Compound	Space group	System	Functional	Remark	Formation enthalpy [eV/atom]
CdHgSeTe	R3m	-	MACE-MPA-0+D3(BJ) (machine-learned potential)	-	-0.31
V₆BiSb₃	R3m	-	PET-MAD-S 1.6 (machine-learned potential)	-	-0.12
TiTaSiGe	Pmm2	-	rev-vdW-DF2	-	-0.28
HfZr₃Si₄	Pm	-	rVV10	doubtful: it includes the strain energy of another functional's geometry	-0.78
Fe3NiB2	Fmm2	-	DFT-PBE	doubtful: it includes the strain energy of another functional's geometry	-0.27
W2SeTe3	Pm	sheet, 1 layer	PBE+D3(BJ)	-	-0.03
LiPd₂Sn	Fm3̄m	-	DFT (LDA)	doubtful: it includes the strain energy of another functional's geometry	-0.66
WMo3O12	Cm	-	DFT-PBE	doubtful: it includes the strain energy of another functional's geometry	-1.94